Compound; Space group; System; Theory; Remark; Mean electron effective mass [m_e]; measured
MgCdZn4S6; R3m; +1% biaxial strain in the (11-20) plane, other dimensions held; DFT (LDA); -; 0.17; -
TiSn3S4Se4; Cm; -; DFT-r2SCAN; -; 0.49; -
Mo2SSe3; No. 164; +0.75% biaxial strain parallel to (0001); GFN1-xTB (tight binding); doubtful: it relaxed to a cell whose proportions differ from the given one's by over 8%; 0.98; -
Mg4S3Te; No. 156; -; DFT-PBEsol; -; 0.24; -
MgIn2S4; Fd-3m; -; BLYP; -; 0.40; -
NaSbOSe; No. 160; -; WC; -; 0.30; -
clinoenstatite (magnesium metasilicate); No. 14; -; DFT-PBE; -; 0.42; -
MgZn3O4; No. 156; uniaxial [1-100] strain of -0.8%; WC; -; 0.22; -
Pb2HfZrO6; No. 160; +2.4% equibiaxial strain in (11-20), other strain components zero; DFT-PBE; -; 0.40; -
LuScTa2O8; No. 3; -; DFT-PBE; doubtful; 1.96; -
MgSnO2; No. 99; -; r²SCAN+rVV10; -; 0.49; -
spinel trigermanium tetranitride; -; uniaxial [110] strain of -1%; DFT (LDA); -; 0.39; -
MgZn3Te4; P3m1; on the lattice of CdZn3Te4; DFT-PBEsol; -; 0.09; -
delafossite copper(I) aluminate; No. 166; +1.6% equibiaxial strain in (0001), other strain components zero; DFT-PBEsol; -; 0.67; -
HfTiO4; I-4m2; +1.5% shear strain between [110] and [001]; DFT-PBEsol; doubtful: the cells may differ in a second way, such as a distortion that only some of them made, so their differences needn't come from the stated change; 0.96; -
La2ScAlO6; No. 123; at p = 8 GPa; AM05; -; 0.52; -
BaMgSn2O6; No. 123; -; LAK; -; 0.24; -
monoclinic hafnium dioxide; -; +2% equibiaxial strain in (001), other strain components zero; DFT-PBEsol; -; 1.54; -
CaZn3S4; No. 156; -; DFT-PBEsol; -; 0.19; -
CuPt-type InAlP2; -; -2.4% biaxial strain parallel to (0001); PW91; -; 0.30; -
YLaCl6; No. 174; +2% biaxial strain parallel to (0001); DFT-PBEsol; -; 2.33; -
potassium tetrafluorogallate (KGaF4); No. 140; -; DFT-PBE; -; 0.74; -
MgGeO2; P4/nmm; -; rev-vdW-DF2; -; 0.44; -
ScTlS2; No. 194; -; DFT-PBEsol; doubtful; 0.95; -
Zn2HfSnO6; R3; +3% shear strain between [0001] and [11-20]; DFT-PBE; -; 0.28; -
InGa2AlO6; No. 146; uniaxial [0001] strain of +1.5%; DFT-PBEsol; -; 0.25; -
BST 50/50 (BaSrTi2O6); No. 6; +2.4% biaxial strain parallel to (001); DFT-PBE; -; 0.66; -
Se3Cl2; No. 14; uniaxial [100] strain of +1.2%; r²SCAN+D3(BJ); -; 0.97; -
Pb2ZrTiO6; Amm2; -; DFT-PBE; doubtful; 0.30; -
ScNbO4; P-4m2; -; DFT-r2SCAN; doubtful; 0.68; -
zincblende aluminium arsenide; -; uniaxial [111] strain of +0.75%; DFT-PBEsol; doubtful: the result may have an error that comes from the set-up or the analysis; 0.31; unstrained AlAs (zinc blende, F-43m): electron mass 0.71 m_e (density-of-states)
Ga2In3AlN6; No. 38; -; DFT-PBEsol; -; 0.26; -